DFT results

Calculations on MgNb2B6 [P6/mmm] with r2SCAN meta-GGA yield a volume of 9 Å³/atom.
With r2SCAN meta-GGA, we obtain for KTlSiF6 [F-43m] a net moment of 0.0 μB/atom.
Calculations on Cs2SiSe3 [C2/m] with HSE06 hybrid DFT yield a calculated band gap of 3.1 eV.
Calculations on BiCo₂PbZr₂ [P-4m2] with r2SCAN meta-GGA yield an energy of formation of -0.3 eV/atom.
With r2SCAN meta-GGA, we obtain for SiC: 4H-SiC with 1 C, 2 N and 1 P added, and 3 Si removed, structure fa2999 an energy from the start of -14.27 eV.
With DFT (PBE), we obtain for an AuBa(110) slab [Pm-3m] a surface energy of 0.4 J/m2.
Calculations on a Ba₃S₃ScTe₂(11-20) slab [P6₃/mcm] with r²SCAN+rVV10 yield a work function of 1.9 eV.
With DFT (PBE), we obtain for a LaPt(010) slab [Cmcm] a surface energy of 0.8 J/m2.